Boltzmann transport in two models of scattering (r²SCAN's bands fitted to HSE06's, with spin-orbit coupling) gives InScSe2 (space group No. 166) (temperature: 600, bands: hse06, doping: 21) a two-signed Seebeck coefficient at 600 K of -48 μV/K.